DFT results

Within r²SCAN+rVV10, one Ne atom on free-standing monolayer 1H-MoS2 with a vacancy of one Mo and all its six S neighbours (translocation transition state) is found to have a membrane deformation energy of 0.03 eV and a total magnetic moment of 6 μB. Within r²SCAN+rVV10, one Sr atom on free-standing monolayer 1T-ZrS2 with one S vacancy in the upper face (at the transition state for passing through) is found to have a deformation energy, E_def, of the 2D sheet of 4.52 eV.